First-principles data

Compound & Space group & Theory & Result \\
\hline
monoclinic Na$_{2}$PdCl$_{6}$ & P2$_{1}$/c & r²SCAN & hole mass 5° off the ab-plane normal 4.6 m_e; hole effective mass along b 9.4 m_e; hole effective mass at 5° from the a axis 18 m_e \\
rhombohedral Cu$_{2}$TeBr$_{6}$ & R-3 & r2SCAN+rVV10 & in-plane (ab) hole effective mass 3.4 m_e; hole eff. mass (c direction) 7.2 m_e \\
triclinic C$_{12}$H$_{11}$N$_{3}$O$_{2}$ & P-1 & r2SCAN+rVV10 & hole effective mass along b 7.7 m_e; hole effective mass at 7° from the a axis 30 m_e \\
orthorhombic Rb$_{2}$P$_{3}$ & Fddd & r2SCAN+rVV10 & hole effective mass along b 3.1 m_e; hole eff. mass (c direction) 3.5 m_e; hole effective mass along a 5.6 m_e \\
monoclinic Sc$_{2}$PuCl$_{6}$ & C2/m & r2SCAN+rVV10 & hole effective mass along a 1.7 m_e; hole effective mass along b 2.6 m_e \\
orthorhombic K$_{2}$LiGaSb$_{2}$ & Ibam & r2SCAN+rVV10 & hole effective mass along a 0.38 m_e; hole eff. mass (c direction) 0.58 m_e \\
monoclinic ZnMnPa$_{2}$O$_{8}$ & C2 & r²SCAN & hole mass 12° off the ab-plane normal 3.1 m_e; hole effective mass along b 5.8 m_e; hole effective mass at 12° from the a axis 8.9 m_e \\
hexagonal BaCu(CO$_{3}$)F$_{2}$ & P6$_{3}$/m & r²SCAN & in-plane (ab) hole effective mass 1.8 m_e \\
tetragonal RbTlS$_{2}$ & I4/mcm & r2SCAN+rVV10 & in-plane (ab) hole effective mass 1.5 m_e; hole eff. mass (c direction) 1.4 m_e \\
monoclinic Bi$_{2}$SeCl$_{2}$ & C2/m & r2SCAN+rVV10 & m$_{h}$* at 19° from [101] 0.58 m_e; hole effective mass along b 0.69 m_e; m$_{h}$* at 18° from [10−1] 2.6 m_e \\
C4H4Li2O6 & C2221 & r2SCAN+rVV10 & hole eff. mass (c direction) 7.6 m_e; hole effective mass along a 13 m_e; hole effective mass along b 36 m_e \\
orthorhombic CsAlTiO$_{4}$ & Imm2 & r²SCAN & hole effective mass along a 5.5 m_e; hole effective mass along b 17 m_e; hole eff. mass (c direction) 19 m_e \\
KCaAsS4 & P21/m & r2SCAN+rVV10 & hole effective mass along b 0.56 m_e; hole mass 9° off the ab-plane normal 4.6 m_e; hole effective mass at 9° from the a axis 7.9 m_e \\
monoclinic Rb$_{2}$Pb$_{3}$O$_{6}$ & C2/m & r²SCAN & hole effective mass at 4° from the normal to the bc plane 5.3 m_e; hole effective mass along b 9.3 m_e; m* of holes at 4° from the c-axis 22 m_e \\
monoclinic KLaI$_{4}$ & P2/m & r2SCAN+rVV10 & hole effective mass at 5° from the normal to the bc plane 0.77 m_e; m* of holes at 5° from the c-axis 2.7 m_e; hole effective mass along b 3.2 m_e \\
KNaFeO3 & C2/c & r2SCAN+U & hole eff. mass (c direction) 3.0 m_e; hole effective mass along b 17 m_e; effective hole mass m$_{h}$ along the reciprocal axis a* 36 m_e \\